Simulation summary

YMnGe3 (space group Cmmm, No. 65) was studied in DFT-PBE, where its enthalpy of formation equals -0.35 eV atom⁻¹. Within PBE+D3(BJ), NbSnSe2Te2 (space group P2/m, No. 10) (-1.5% (001) biaxial strain) is found to have an atomic volume of 25.8 Å3/atom. SnGeSi2O8 (space group Pmmm) (+2.4% uniaxial strain along [010]) was studied in rSCAN, where its atomic volume equals 9.5 Å3/atom. Within MACE-MPA-0 (machine-learned potential), LuGdIn2 (space group Fm-3m, No. 225) is found to have an atomic volume of 26.5 Å3/atom. WMoN2 (space group Pmm2, No. 25) (-0.75% strain applied along the [100] axis) was studied in DFT-r2SCAN, where its DOS within ~0.2 eV of E_F equals 0.504 states/eV per atom, its mean Fermi velocity ⟨v_F⟩ equals 5.598 10⁵ m/s, its strain-induced change in total energy equals 1.041 meV/atom and its uniaxial stress σ (positive in tension) equals -4.226 GPa. Within DFT-PBEsol, BaSe2 (space group I4/mmm, No. 139) (remark: without LO-TO splitting) is found to have a maximum zone-center phonon frequency (no LO-TO splitting) of 272 cm-1. Within DFT-r2SCAN, In2GaP2Sb (space group P3m1, No. 156) (remark: doubtful: it includes the strain energy of another functional's geometry) is found to have an enthalpy of formation of -0.25 eV atom⁻¹. Within DFT (LDA), Pb2HgSn2Te5 (space group P4mm, No. 99) (ε_biax = +2% in the (001) plane, all other strains zero) (remark: doubtful: the k-mesh, or the interpolation on it, may be too coarse) is found to have a DOS within ~0.2 eV of E_F of 0.362 states/eV per atom. ScInN2 (space group P3m1, No. 156) was studied in DFT-PBE, where its atomic volume equals 15.3 Å3/atom. Within RPBE+D3, hexagonal BaCl2 is found to have a calculated minimum direct band gap of 4.718 eV. Within DFT-PBEsol, Mg4AsCl5 (space group P-62m) (remark: doubtful) is found to have a direction-averaged hole mass m_h (harmonic mean) of 3.485 m_0. Within PW91, AlB2-type ZrB2 (space group P6/mmm, No. 191) (-3.6% (0001) biaxial strain) is found to have a DOS within ~0.2 eV of E_F of 0.093 states/eV per atom, a strain-induced change in total energy of 48.54 meV/atom and an average in-plane stress (tensile positive) of -22.30 GPa.